Calculated properties

RPBE//r²SCAN+rVV10 predicts that the reaction O-Si(SiCl3)Cl2* + H2O → O-Si(SiCl3)Cl(OH)* + HCl (co-reactant's ligand exchange; following O-H* + Si2Cl6 → O-Si(SiCl3)Cl2* + HCl; the grafted Si is bonded to one O of the surface; SiCl3 = trichlorosilyl) on OH-covered a-SiO$_2$ with 4.1 OH nm⁻² (1.45 nm² cell) (remark: not checked against measurements; one patch of a glass that a learned potential made) has an adsorption energy before reaction (negative if bound) of -0.19 eV, a reaction energy (from the separated reactants to the separated products) of -0.16 eV, a reaction energy (from the separated reactants to the adsorbed products, before desorption) of -0.24 eV and a desorption energy of the gaseous product of 0.08 eV.

LAK on r²SCAN geometries gives an O atom (bonded to 2 In and 1 Zn; to 3 In and 1 Zn without the defect; 2.72 Å from the defect) at interstitial H (charge -1; as a hydroxyl; nearest metals Zn at 2.5 Å, In at 2.5 Å, In at 2.7 Å, Zn at 2.7 Å and Zn at 2.8 Å) in InGaZnO$_4$ (amorphous, quench rate = 270 K/ps) (remark: such values missed their lab check; a learned potential made the glass; the structure isn't a minimum in HSE06; it may ionize in a larger cell; metals trap two of the electrons, and in HSE06 such forms are almost never as stable as charge +1; includes a lasting rearrangement of the glass; the sign means little, as η is near 1) a quadrupole coupling C_Q of ¹⁷O of 2.55 MHz.